MoNbSi6W (Fmm2, No. 42) by WC -> density of electronic states g(E) within roughly 0.2 eV on either side of the Fermi level 0.290 states/eV per atom
Ni2Cu3Al (Pm), +2.4% biaxial strain in the (001) plane by DFT (LDA) -> density of electronic states g(E) within roughly 0.4 eV on either side of the Fermi level 0.771 states/eV per atom, spin polarization near E_F -31.60 %, highest spin moment of any atom 0.407 μB